{"compound": "gaseous InCl2(NEtMe)", "method": "PBE0-D3(BJ)", "magnitude of the dipole moment [D]": 3.49, "E(HOMO) [eV]": -6.68, "computed energy difference between the LUMO and the HOMO [eV]": 4.73, "ZPE [kJ/mol]": 294.2, "S° at T = 298 K [J/(mol K)]": 438, "harmonic IR peak position of the most intense band [1/cm]": 2985}
{"compound": "Hf0.5Zr0.5O2 in the antipolar Pbca structure with a cation-site Ge doping level of 6.25%", "system": "polar-phase (001) in-plane lattice, ε∥ = -2%, this phase in its lowest-energy epitaxial orientation, single quasirandom Hf15Zr15Ge2O64 supercell", "method": "r2SCAN+rVV10", "ECN of O": 3.3, "average bond distance of O to its bonded neighbors [angstrom]": 2.110}
{"compound": "graphite(0001)", "system": "one impact of a neutral 56 eV Ar atom, incident along the normal, aimed at a point 0.1 Å from the highest C atom, on a line that passes 0.10 Å from C at the top and 1.36 Å from C at the top, slab at 0 K, depths below the host's highest atom, negative above it", "method": "r2SCAN molecular dynamics", "remark": "one trajectory, not a mean", "projectile depth at 31.7 fs [angstrom]": -0.17, "projectile depth at 70 fs [angstrom]": 0.26, "projectile depth at 90.1 fs [angstrom]": -0.38, "projectile depth at 104.1 fs [angstrom]": -1.06, "projectile depth at 117.2 fs [angstrom]": -1.73, "projectile depth at 130.4 fs [angstrom]": -2.42}
{"compound": "Si(100)-(2×1), with one H on each dimer atom versus methylated amorphous SiO2 (a model of SiOCH), with 2.8 Si-CH3 and 1.4 OH per nm²", "system": "initial uptake of SiH2I2 after the inhibitor (dimethylamino)trimethylsilane (100 Pa; a full layer wherever it stays), precursor at 10 Pa", "method": "transition-state theory on optB88-vdW//r2SCAN+rVV10 (no better than guessing on published processes)", "remark": "r2SCAN+rVV10 missed its lab check on sticking probabilities; first steps on ideal surfaces, not a film's selectivity; one patch of a glass that a learned potential made; the limits are for a further step that takes 1 s or no time; the slab may have a lower form; this approach missed its lab check on selectivity; uptake on H-terminated Si is rough; uptake on SiOCH may be too low", "lower bound on log10 of the ratio of the uptake rate on H-terminated Si to that on SiOCH at 250 °C": -2.4, "lower bound on log10 of the ratio of the uptake rate on H-terminated Si to that on SiOCH at 400 °C": -1.6, "lower bound on log10 of the ratio of the uptake rate on H-terminated Si to that on SiOCH at 550 °C": -1.1, "upper limit of the log10 uptake rate ratio, H-terminated Si vs. SiOCH, at 250 °C": -0.4, "upper limit of the log10 uptake rate ratio, H-terminated Si vs. SiOCH, at 400 °C": 0.0, "upper limit of the log10 uptake rate ratio, H-terminated Si vs. SiOCH, at 550 °C": 0.2}
{"compound": "elementary step SiFN(CH3)2* → N(CH3)2* + SiF* on NiSi(111) with mixed Ni/Si termination", "method": "harmonic transition-state theory on r2SCAN+rVV10//rev-vdW-DF2", "remark": "the same calculation in rev-vdW-DF2 missed its lab check on barriers", "log10 of the site-normalized backward rate constant in s⁻¹ at unit coverages, 300 °C": 3.6}
{"compound": "the gas-phase dissociation CoOF2 → CoOF + F", "method": "ωB97M-V//ωB97X-D3(BJ)", "remark": "not checked against measurements", "energy required to break the bond at T = 0 K [eV]": 2.54}
{"compound": "the first transition state in the aqueous cleavage of the Si-N bond of SiF2-NH in the ring SiF2NH(SiH2NH)2 (a cluster model of silicon nitride) by F⁻", "system": "3 further explicit waters, etchant at 1 mol/L, associative path; at this point: Si-O forms and H transfer", "method": "ωB97M-V/SMD//B3LYP-D4", "Wiberg bond index of the Si–N bond to the leaving group": 0.77, "IAO partial charge of the central Si [e]": 1.92, "IAO atomic charge on the departing N atom [e]": -1.19, "Wiberg bond index of the forming Si–O bond": 0.15}
{"compound": "copper dialuminide", "space_group": "I4/mcm", "system": "suspended 1.35 nm diameter [110]-oriented nanowire, 84 atoms per unit cell, composition Al56Cu28, T = 300 K, transport along the wire axis, projected onto atomic spheres", "method": "r2SCAN", "remark": "the k-mesh may miscount a channel", "fraction of the ballistic conductance carried by undercoordinated atoms [%]": 62.0}
{"compound": "bare TiN(100) surface", "system": "ordered monolayer of the thiol C10H5F17S (R-SH → RS* + ½ H2, R = 1H,1H,2H,2H-perfluorodecyl), coverage 3.2 molecules nm⁻², 2 per surface cell", "method": "rev-vdW-DF2", "remark": "this kind of calculation missed its lab check; such changes were mostly too negative", "change in work function after coating (Δφ) [eV]": 1.54}
{"compound": "HF2⁻-induced Si-Si cleavage of Si(OSiH3)2(SiH3)-SiH3 in water (a cluster model of the Si side of the Si/native oxide interface)", "system": "extra explicit waters: 3, etchant: 1 M, mechanism: associative", "method": "ωB97M-V/C-PCM//B3LYP-D4", "remark": "this method missed its lab check", "ΔGPC relative to isolated reactants (T = 25 °C) [kJ/mol]": -117.8}
{"compound": "gas-phase electron-impact dissociative ionization e + Zr(NH2)3 → Zr(NH2)2⁺ + NH2 + 2e", "method": "PBE0-D3(BJ)//ωB97X-D3(BJ)", "remark": "not checked against measurements", "0 K thermochemical limit for the reaction [eV]": 10.37}
{"compound": "O-vacancy defect in a-In-Ga-Zn-O of metal composition In:Ga:Zn = 1:3:6 (atomic)", "system": "154-atom supercell, sample 4", "method": "r2SCAN + transition-state theory", "remark": "a learned potential made the glass; not checked against measurements; corrected for the glass's own relaxation", "activation energy Ea for diffusion of the defect with charge +2 between 100 and 400 °C [eV]": 1.05, "log10 of the diffusion pre-exponential factor D0 in cm²/s, charge state +2, 100 to 400 °C": -1.0}
{"compound": "AlN in the flat-layer P6_3/mmc-type hexagonal structure (planarity imposed), 16.7% of cation sites occupied by Sc", "system": "-3% biaxial strain relative to the wurtzite phase's (0001) plane, one Al40Sc8N48 SQS cell", "method": "LDA", "remark": "not checked against measurements", "lattice parameter a [angstrom]": 3.068, "lattice parameter c [angstrom]": 4.528}
{"compound": "InGaZnO4", "space_group": "P2/m", "system": "vacancy of Zn next to a vacancy of Zn, Ga and Zn ordered in rows, charge -1, spin 1/2, about C1 symmetry", "method": "r2SCAN on HSE06 geometries", "summed spin population Σρ(Ga) [electrons]": 0.00, "summed spin population Σρ(In) [electrons]": 0.00, "summed spin population Σρ(O) [electrons]": 1.00, "summed spin population Σρ(Zn) [electrons]": 0.00}
{"compound": "hydrolytic scission of the Si–C bond of SiF3–CH3, a molecular model of low-k organosilicate glass, promoted by ethylenediamine (EDA) in water", "system": "extra explicit waters: 3, etchant: 1 M, mechanism: associative", "method": "ωB97M-V/C-PCM//B3LYP-D4", "remark": "this method missed its lab check", "overall free-energy barrier ΔG‡ (25 °C, largest climb from the reactants or any earlier minimum) [kJ/mol]": 140.7, "log10 of the reaction rate per bond in 1/s from the Eyring equation at 25 °C with 1 M etchant": -11.9}
{"compound": "hydroxylated rutile SnO2(110) with terminal OH at 4.7 nm⁻² and bridging OH at 4.7 nm⁻²", "system": "reaction O-InMe2* + H2O → O-InMe(OH)* + CH4 (co-reactant's ligand exchange; following O-H* + InMe3 → O-InMe2* + CH4; the grafted In is bonded to one O and one OH of the surface), 1.29 nm² surface cell", "method": "transition-state theory on HSE06-D3(BJ)//r2SCAN+rVV10", "remark": "r2SCAN+rVV10 missed its lab check on barriers; a lower path may exist; sensitive to the slab's thickness", "log₁₀ of the rate of crossing the barrier from the gas, per free site, in s⁻¹, at p = 1 Torr and T = 100 °C": -3.5, "log₁₀ of the rate of crossing the barrier from the gas, per free site, in s⁻¹, at p = 1 Torr and T = 200 °C": -2.2, "log₁₀ of the rate of crossing the barrier from the gas, per free site, in s⁻¹, at p = 1 Torr and T = 300 °C": -1.4, "log₁₀ of the rate of crossing the barrier from the gas, per free site, in s⁻¹, at p = 1 Torr and T = 400 °C": -0.8, "log10[k(100 °C)/s⁻¹], starting from the adsorbed state": -1.6, "log10[k(200 °C)/s⁻¹], starting from the adsorbed state": 1.5}
{"compound": "periodic bulk crystal of LaF3", "space_group": "P-3c1", "system": "etch reaction LaF3(s) + Hhfac(g) → LaF2(hfac)(g) + HF(g)", "method": "RPBE//r2SCAN+rVV10", "remark": "only r2SCAN+rVV10 has a lab check's verdict", "overall reaction energy, normalised to the number of atoms removed [eV]": 2.05}
{"compound": "SiMe3(OMe) adsorbed on Si(100)-(2×1), with one Cl on each dimer atom", "system": "coverage 0.85 per nm², intact", "method": "HSE06-D3//r2SCAN+rVV10", "remark": "not checked against measurements", "E_ads (negative for stable adsorption) [eV]": -0.40}
{"compound": "polar orthorhombic (Pca21) HfO2 with Si on 3.12% of the cation sites and Sn on 3.12% of the cation sites", "system": "stress-free, one quasi-random Hf30SiSnO64 cell", "method": "PBEsol", "remark": "not checked against measurements", "Hill-averaged bulk modulus [GPa]": 194, "polycrystalline shear modulus in the Hill approximation [GPa]": 100}
{"compound": "gas-phase dissociation MoCl4(PMe3)2 → MoCl4(PMe3) + PMe3", "method": "B2GP-PLYP-D3(BJ)//ωB97X-D3(BJ)", "remark": "not checked against measurements", "energy required to break the bond at T = 0 K [eV]": 1.50}
{"compound": "gas-phase dissociation IrCp(CNMe)⁺ → IrCp + CNMe⁺", "system": "CNMe: methyl isocyanide", "method": "ωB97M-V//ωB97X-D3(BJ)", "remark": "not checked against measurements", "0 K dissociation energy [eV]": 8.26}
{"compound": "trinickel aluminide", "space_group": "Pm-3m", "system": "B bound to the Ni vacancy, boron with 5 Ni in its first coordination shell", "method": "RPBE on rescaled r2SCAN geometries", "remark": "not checked against measurements; run without spin, though r2SCAN would give the crystal moments", "vacancy trapping energy of interstitial boron neglecting zero-point energy (positive when trapping is favorable) [eV]": 0.26, "energy released when the vacancy captures an interstitial B atom (positive if exothermic, with r²SCAN zero-point correction) [eV]": 0.28}
{"compound": "one Fe atom on a perfect, vacancy-free 1T-HfS2 ML sheet (freestanding)", "method": "r2SCAN+rVV10", "remark": "this method missed its lab check", "E_ads at the most favorable site, referenced to the isolated atom, positive for binding [eV]": 3.61, "energy at the most stable site relative to bulk Fe [eV]": 1.28}
{"compound": "a-SiO2-coated a-InGaZnO4", "system": "O atom (bonded to 1 H at 0.98 Å, 1 Ga at 1.85 Å and 1 In at 2.29 Å; bonded to the added H; 2.0 Å into the amorphous InGaZnO4 from the interface) at an O vacancy with added H (charge +3; 1.2 Å into the amorphous InGaZnO4 from the interface) in a stack", "method": "HSE06", "remark": "one small model of the interface; includes a wider rearrangement of the stack; atoms move off their sites; the passivant doesn't stay bonded at the defect", "oxygen partial atomic charge (IAO scheme, ground state) [e]": -0.78}